DFT results

Within DFT-HSE06, tetragonal Ta2WMo2 in I4mm, No. 107 is found to have a DOS within ~0.2 eV of EF of 0.480 states/eV per atom. Sc4PtIr3 in I4/mmm was studied in DFT-r2SCAN, where its mean atomic volume equals 16.8 Å³/atom. Within DFT-PBEsol, CrAgSe4 in P2/m is found to have a bulk modulus B0 of 43 GPa. Within DFT-r2SCAN, tetragonal NiRu in P4/mmm, No. 123 (same cell size and shape as NiPt) (remark: without LO-TO splitting) is found to have an ω_max(Γ) of 183 cm-1.